{"compound": "single gas-phase pair of neutral Ge and Bi atoms", "system": "lowest electronic state found, head-on collision, vs. center-of-mass energy", "method": "scalar-relativistic MP2", "remark": "not checked against measurements", "internuclear separation at closest approach for E = 300 eV [angstrom]": 0.940}
{"compound": "an isolated pair of neutral Cs and Ta atoms", "system": "lowest electronic state found, head-on collision, by centre-of-mass energy", "method": "scalar-relativistic PBE0", "remark": "not checked against measurements", "internuclear separation at closest approach for E = 300 eV [angstrom]": 1.013, "internuclear separation at closest approach for E = 1000 eV [angstrom]": 0.753, "internuclear separation at closest approach for E = 3000 eV [angstrom]": 0.555}